HISS predicts that a hydrogen interstitial defect paired with aluminum-site hafnium in sapphire (Al₂O₃) (M_tot = 1 μ_B at q = +1, M_tot = 0 μ_B at q = 0) (remark: one charge is never the lowest (negative U); such values missed their lab check) has a vertical emission energy if radiative (electron capture at charge +1) of 3.79 eV, a vertical photoionization energy (electron release from charge 0) of 7.56 eV, a vertical emission energy if radiative (hole capture at charge 0) of 1.88 eV and a vertical photoionization energy (hole release from charge +1) of 5.66 eV.

PW6B95-D3(BJ)//ωB97X-D3(BJ) predicts that the gas-phase protolysis Ni(CH2CHCH2)Cp + (CH3)2NNH2 → Ni(CH3N(CH3)NH)Cp + CH3CHCH2 (remark: the same calculation in ωB97M-V missed its lab check on activation energies) has an activation enthalpy at 298 K (from separated reactants, singlet path) of 75.9 kJ/mol.

r2SCAN predicts that an O atom (bonded to 3 In; 3.09 Å from the defect) at interstitial H (charge -1; as a hydroxyl; nearest metals Zn at 2.2 Å, In at 2.3 Å, In at 2.6 Å, In at 2.8 Å and In at 3.4 Å) in amorphous ternary oxide containing indium and zinc in a mole ratio of 5 to 1 (remark: such values missed their lab check; a learned potential made the glass; it may ionize in a larger cell; metals trap two of the electrons, and in HSE06 such forms are almost never as stable as charge +1) has a quadrupole coupling C_Q of ¹⁷O of 5.82 MHz and a field-gradient asymmetry η of 0.44.

r2SCAN on HSE06 geometries gives an oxygen divacancy in ZrSiO₄ in #141 (charge -1, spin 1/2, about C2 symmetry, nucleus: Si with 3 O at 1.68 to 1.69 Å, 3.32 Å from the atom with the most spin, mean of 2 alike) (remark: this charge is never the stable one) a net spin on the atom (in its Voronoi cell) of 0.015 electrons.

RPBE on rescaled r2SCAN geometries gives the bound Cl–vacancy pair, with the vacancy on the Ti site, in Ti₂N in #136 (remark: not checked against measurements; the lowest interstitial has a host atom off its site, which may take a high barrier to reach; in the undisturbed crystal it would dissolve less, bind to vacancies more strongly and perhaps move faster) a log10 of the vacancies per host atom needed to trap half of the Cl (100 °C) of -33.1, a log10 of the vacancies per host atom needed to trap half of the Cl (400 °C) of -18.4 and a log10 of the vacancies per host atom needed to trap half of the Cl (800 °C) of -11.6.

PBEsol ΔSCF on r2SCAN+rVV10 geometries predicts that an O atom (bonded to Mo) of intact adsorbed MoOCl4 on bare monoclinic-phase HfO₂ (-111) substrate (surface concentration Γ = 0.76 nm⁻²) (remark: not checked against measurements; less sure, as electrons probably drifted into a level that the hole pulls down) has a core-level O 1s binding-energy shift (relative to O bonded to Mo in gaseous MoOCl4) of -2.34 eV.

HISS gives an aluminum-site vacancy paired with aluminum-site magnesium in AlN (M_tot = 2 μ_B at q = 0, M_tot = 3 μ_B at q = -1) (remark: the spin is unsure; may be a broken-symmetry spin state; such values missed their lab check) a vertical emission energy if radiative (electron capture at charge 0) of 3.83 eV, a vertical photoionization energy (electron release from charge -1) of 5.30 eV, a vertical emission energy if radiative (hole capture at charge -1) of 1.32 eV and a vertical photoionization energy (hole release from charge 0) of 2.79 eV.

r2SCAN predicts that magnesium hopping between interstitial positions in NbC in #225 has a Bader charge of Mg (at the transition state) of 1.56 e, a magnetic moment of Mg (at the transition state) of 0 μB, a relaxation volume (at the transition state) of 20.1 Å³, a shortest Mg-C distance (at the transition state) of 1.90 Å and a shortest Mg-Nb distance (at the transition state) of 2.21 Å.